Simulation summary

SCAN gives CaCu4SbAs (Cmmm) a mean atomic volume of 17 Å^3/atom.

PET-OMat-S (machine-learned potential) gives MnIr5 (No. 65) a mean atomic volume of 14 Å^3/atom.

vdW-DF-cx gives BaRuN3 (No. 26) a mean atomic volume of 17 Å^3/atom.

DFT-PBEsol gives CuAs2PtO6 (No. 146) a mean atomic volume of 13 Å^3/atom.

DFT-r2SCAN gives Pb3SnTe3S (No. 8) a mean atomic volume of 33 Å^3/atom.

DFT (LDA) predicts that RbCaSbBr6 (No. 149) (remark: doubtful: it relaxed to a cell whose proportions differ from the given one's by over 8%) has a mean atomic volume of 35 Å^3/atom.

DFT-r2SCAN predicts that CuAgCdGeSe2Te2 (No. 1) (+1% strain applied along the [010] axis) has a mean atomic volume of 27 Å^3/atom.

DFT (LDA) gives MgAu2SiSe4 (No. 121) a mean atomic volume of 24 Å^3/atom.

PET-OMat-S (machine-learned potential) gives Sc3Cu (No. 221) a mean atomic volume of 21 Å^3/atom.

SevenNet-l3i5 (machine-learned potential) predicts that MoCo7 (No. 187) has a mean atomic volume of 11 Å^3/atom.

rVV10 gives C14H12N2S4 (P-1) (at 2 GPa) a mean atomic volume of 10 Å^3/atom.

DFT-r2SCAN gives La2PdZnP2O2 (P-4m2) a mean atomic volume of 18 Å^3/atom.